Formula  Symmetry  Theory  Result
NbIr2Al  Fm-3m, no. 225  DFT (r2SCAN)  crystallographic density D_x 13.72 g/cm3; mean nearest-neighbor separation 2.706 angstrom; unit-cell edge length a 6.250 angstrom; mean Ir-site bond distance (CN = 8) 2.706 angstrom
Ca2SeF2  P-3m1, no. 164  HSE06+BSE  index of refraction at 589 nm (excitons included) 2.078